Computed values

SnI⁻ formation by electron attachment to gas-phase SnBrI with loss of a neutral bromine atom | CCSD(T)//ωB97X-D3(BJ) (remark: not checked against measurements) | thermochemical threshold energy at 0 K 1.70 eV
amorphous In-Zn oxide (In:Zn = 2:1), In atom (neighbours O at 2.04, 2.10, 2.12, 2.21 and 2.24 Å; nearest metal In at 3.21 Å; 3.35 Å from the defect) at an O vacancy holding two H (charge +1; as two H on metals; the missing O was bonded to 3 In and 1 Zn; nearest metals In at 2.2 Å, In at 2.2 Å, In at 2.5 Å, Zn at 2.6 Å and In at 3.3 Å) | HSE06 on r²SCAN geometries (remark: a learned potential made the glass; the structure isn't a minimum in HSE06; this method's Ga and In couplings were 30 to 70% too small in two measured radicals; the isotropic part lacks core polarization; this form is never the stable one in HSE06) | isotropic ¹¹⁵In hyperfine coupling -16.1 MHz | principal ¹¹⁵In hyperfine value (smallest in size) -6.5 MHz | principal ¹¹⁵In hyperfine value (middle in size) -20.6 MHz | principal ¹¹⁵In hyperfine value (largest in size) -21.0 MHz